Simulation summary

Q: What does transition-state theory on rev-vdW-DF2//r2SCAN+rVV10 give for the reaction Ru(tmm)(CO)3 → Ru(tmm)(CO)2* + CO (Ru(tmm)(CO)3 = tricarbonyl(trimethylenemethane)ruthenium) at a full inhibitor layer of butyl(dimethylamino)dimethylsilane (bound by SiMe2(nBu)(NMe2) + H* → SiC6H15* + C2H7N; 0.7 per nm²) on methyl-functionalized amorphous SiO₂ (model of SiOCH) with 2.8 Si-CH₃/nm² and 1.4 OH/nm² (1.45 nm² cell, gas at 10 Pa) (remark: not checked against measurements; from a constrained structure, not a true saddle; one patch of a glass that a learned potential made; the slab may have a lower form; with estimated vibrations)?
A: The Arrhenius activation energy for reaction from the adsorbed state (250 °C) is 1.94 eV, the log10 of the first-order rate constant for reaction of the adsorbed species, in s⁻¹, at 250 °C is -5.6, the log kb (base 10, backward reaction, s⁻¹) at 250 °C is 12.9 and the log10 of the reactive uptake coefficient at 250 °C is -19.6.